Formula  Space group  Method  Result
Te4AsP3Se2  Cm  SCAN+rVV10  cell volume per atom 26 Å3/atom
VCa2AsO7  Cm  r2SCAN+D3(BJ)  calculated smallest valence-to-conduction band gap at the same k-point 4.097 eV
HfKF5  Immm  PBEsol  Debye temperature (elastic) 227.5 K
Si2Se3S  P2_1  MACE-MPA-0+D3(BJ) (machine-learned potential)  E_f -0.5 eV atom⁻¹